DFT results

At the r2SCAN meta-GGA level, BaZrV2O8 in P-3m1, No. 164 shows a dE_g/dP of 12.9 meV/GPa, a theoretical volume deformation potential of the band gap a_V of -0.88 eV, a theoretical dE_g^dir/d ln V of -0.88 eV and a bulk modulus of 68.5 GPa.
At the r²SCAN+rVV10 level, YAsOSe2 in P4/nmm, No. 129 shows a dE_g/dP of -17.7 meV/GPa, a theoretical volume deformation potential of the band gap a_V of 1.07 eV, a theoretical dE_g^dir/d ln V of 0.95 eV and a bulk modulus of 60.5 GPa.
According to r2SCAN meta-GGA, NaAl5Ti2O12 in Pbam has a dE_g/dP of 0.4 meV/GPa, a theoretical volume deformation potential of the band gap a_V of -0.07 eV, a theoretical dE_g^dir/d ln V of 0.03 eV and a bulk modulus of 169 GPa.
According to r2SCAN meta-GGA, Dy2Be2GeO7 in P-421m (remark: 4f levels left out) has a dE_g/dP of 29.4 meV/GPa, a theoretical volume deformation potential of the band gap a_V of -4.96 eV, a theoretical dE_g^dir/d ln V of -4.96 eV and a bulk modulus of 169 GPa.
At the r2SCAN meta-GGA level, BaSrCaWO6 in Cm shows a dE_g/dP of 14.4 meV/GPa, a theoretical volume deformation potential of the band gap a_V of -1.78 eV, a theoretical dE_g^dir/d ln V of -1.78 eV and a bulk modulus of 124 GPa.
According to r²SCAN+U+rVV10, chromium triiodide in C2/m, No. 12 has a dE_g/dP of -86.0 meV/GPa, a theoretical volume deformation potential of the band gap a_V of 1.42 eV, a slope of ln(magnetic moment) vs. ln(volume) of 0.20 and a bulk modulus of 16.5 GPa.
Experimentally, Li2SO4 (fcc, Fm-3m) has a bulk modulus of 19.7 GPa (single crystal, 920 K, calculated from measured elastic constants, Brillouin scattering). According to r2SCAN meta-GGA, beta-Li2SO4 in P21/c has a dE_g/dP of 109 meV/GPa, a theoretical volume deformation potential of the band gap a_V of -4.30 eV, a theoretical dE_g^dir/d ln V of -4.44 eV and a bulk modulus of 39.5 GPa.
At the r²SCAN+rVV10 level, C4H10CaN2O5 in P-1, No. 2 shows a dE_g/dP of -48.5 meV/GPa, a theoretical volume deformation potential of the band gap a_V of 1.12 eV, a theoretical dE_g^dir/d ln V of 1.08 eV and a bulk modulus of 23.0 GPa.
According to r2SCAN meta-GGA, strontium hafnate in Imma, No. 74 has a dE_g/dP of 16.2 meV/GPa, a theoretical volume deformation potential of the band gap a_V of -2.70 eV, a theoretical dE_g^dir/d ln V of -1.04 eV and a bulk modulus of 167 GPa.
At the r²SCAN+U level, CaMnTeO6 in P312, No. 149 shows a dE_g/dP of 22.7 meV/GPa, a theoretical volume deformation potential of the band gap a_V of -2.41 eV, a theoretical dE_g^dir/d ln V of -2.42 eV, a slope of ln(magnetic moment) vs. ln(volume) of 0.25 and a bulk modulus of 106 GPa.
According to r2SCAN meta-GGA, InIr2O6 in P21/m, No. 11 has a dE_g/dP of -4.0 meV/GPa, a theoretical volume deformation potential of the band gap a_V of 0.76 eV, a theoretical dE_g^dir/d ln V of 0.76 eV, a slope of ln(magnetic moment) vs. ln(volume) of 0.84 and a bulk modulus of 189 GPa.
At the r²SCAN+U level, scheelite-type terbium chromate(V) (remark: 4f levels left out; 4f moments left out) shows a dE_g/dP of -2.7 meV/GPa, a theoretical volume deformation potential of the band gap a_V of 0.42 eV, a theoretical dE_g^dir/d ln V of 0.06 eV, a slope of ln(magnetic moment) vs. ln(volume) of 0.31 and a bulk modulus of 159 GPa.